Calculated properties

We ran GGA-PBEsol on Ga$_{5}$P$_{2}$As$_{2}$Sb in No. 5 and found that its hole conductivity effective mass (directional harmonic mean) is 0.126 m_e, its Hill shear modulus is 43.92 GPa, its modulus of elasticity (Hill average) is 109.2 GPa, its Hill-averaged Poisson ratio is 0.243 and its empirical Vickers hardness estimate is 6.631 GPa. When RnF$_{3}$ in No. 14 (lattice fixed to that of XeF$_{3}$) is calculated with rVV10 (remark: doubtful), the hole conductivity effective mass (directional harmonic mean) is 4.176 m_e.